Computed values

At the r2SCAN+U level, BaGdCuFeO5 (space group No. 99) shows a CBM effective mass of 0.99 mₑ.
According to DFT (r2SCAN), CaNb2O6 (space group Pbcn) has a CBM effective mass of 7.90 mₑ.